{"compound": "Gd2O7Ti2", "space_group": "Fd-3m", "system": "F replacing O (next to 4 Gd), 1/28 substitution", "method": "PBEsol", "cell parameter a [angstrom]": 10.16, "average nearest-neighbor distance at the 4-coordinate dopant site [angstrom]": 2.269, "ΔV_atom/V_atom [%]": 0.920}
{"compound": "HfS2Se2Sn", "space_group": "P3m1", "system": "Sb replacing Sn (next to 6 Se), 1/8 substitution", "method": "r2SCAN+D3(BJ)", "cell parameter a [angstrom]": 3.725, "unit-cell edge length c [angstrom]": 24.32, "average nearest-neighbor distance at the 6-coordinate dopant site [angstrom]": 2.730, "ΔV_atom/V_atom [%]": 0.150}
{"compound": "SeZn4Zr3", "space_group": "I4/mcm", "system": "S replacing Se, 1/4 substitution", "method": "r2SCAN", "cell parameter a [angstrom]": 7.369, "unit-cell edge length c [angstrom]": 10.25, "average nearest-neighbor distance at the 6-coordinate dopant site [angstrom]": 2.628, "ΔV_atom/V_atom [%]": -0.898}
{"compound": "Bi2O6PdSr", "space_group": "R3", "system": "Sb replacing Bi (site 2 of 2), 1/8 substitution", "method": "r2SCAN", "cell parameter a [angstrom]": 5.958, "unit-cell edge length c [angstrom]": 14.79, "average nearest-neighbor distance at the 6-coordinate dopant site [angstrom]": 2.371}
{"compound": "InNi6Ta", "space_group": "P4/mmm", "system": "Ag replacing Ni (next to 2 In, 8 Ni and 2 Ta), 1/24 substitution", "method": "r2SCAN", "cell parameter a [angstrom]": 3.675, "unit-cell edge length c [angstrom]": 7.396, "average nearest-neighbor distance at the 12-coordinate dopant site [angstrom]": 2.665, "ΔV_atom/V_atom [%]": 1.828}
{"compound": "AlBNi3Y", "space_group": "P6/mmm", "method": "r2SCAN", "cell parameter a [angstrom]": 5.178, "unit-cell edge length c [angstrom]": 6.652}
{"compound": "Al5Rh2", "space_group": "P63/mmc", "system": "Mg replacing Al (next to 8 Al and 4 Rh), 1/20 substitution", "method": "r2SCAN", "cell parameter a [angstrom]": 7.903, "unit-cell edge length c [angstrom]": 7.898, "average nearest-neighbor distance at the 12-coordinate dopant site [angstrom]": 2.854, "ΔV_atom/V_atom [%]": 0.770}
{"compound": "ScZnSn", "space_group": "Pnma", "method": "r2SCAN", "cell parameter a [angstrom]": 6.797, "unit-cell parameter b [angstrom]": 4.298, "unit-cell edge length c [angstrom]": 8.278, "ρ_calc [g cm⁻³]": 6.291, "avg. NN distance r_NN [angstrom]": 2.771, "shortest interatomic distance d_min [angstrom]": 2.640}